Q: What does r2SCAN give for Cs<sub>2</sub>GeCl<sub>6</sub> in Fm-3m?
A: The density ρ is 3.309 g/cc, the mean nearest-neighbour distance is 2.617 Å, the lattice parameter along the a axis is 10.34 Å and the average distance between Cs and its 12 nearest neighbours is 3.666 Å.
As measured, it has a density of 3.45 g/cm³ ((NH4)2PtCl6 type, single crystal) and a = 10.2 Å (cubic).

Q: What does LDA give for InAl<sub>2</sub>PAs<sub>2</sub> in I-4m2 (P = 1 GPa)?
A: The calculated energy gap is 1.24 eV.

Task: estimate the r2SCAN result for Y<sub>4</sub>Au<sub>3</sub>Li in P4/mmm.
Answer: mean atomic volume 23.8 Å³/atom

Task: estimate the HISS result for BeHg2Te3 in Cmc21.
Answer: mean atomic volume 29.7 Å³/atom

Q: What does r2SCAN give for SrCaPt<sub>2</sub>Ga in Imm2 ((010)-plane biaxial strain: -1%) (remark: without LO-TO splitting)?
A: The maximum zone-center phonon frequency (no LO-TO splitting) is 219 cm⁻¹.

Q: What does mTASK give for K<sub>2</sub>TiBr<sub>4</sub>Cl<sub>2</sub> in I4/mmm (remark: doubtful)?
A: The average electron effective mass is 3.05 m₀.

Q: What does PET-OMat-S (machine-learned potential) give for Rb<sub>2</sub>CaThO<sub>4</sub> in P2/m ((010)-plane biaxial strain: +3.6%)?
A: The ΔE vs. the undeformed cell is 18.11 meV atom⁻¹ and the ⟨σ<sub>∥</sub>⟩ (tension positive) is 4.017 GPa.

Q: What does MACE-MPA-0 (machine-learned potential) give for Y<sub>3</sub>PdAl<sub>3</sub>Ge<sub>2</sub> in P-62m?
A: The elastic constant C<sub>44</sub> is 65.95 GPa, the Poisson's ratio ν<sub>H</sub> in the Hill approximation is 0.266, the speed of sound (longitudinal, polycrystalline) is 5.077 km/s, the transverse wave speed c<sub>T</sub> in a polycrystalline solid is 2.866 km/s and the Debye temperature derived from elastic moduli is 348.6 K.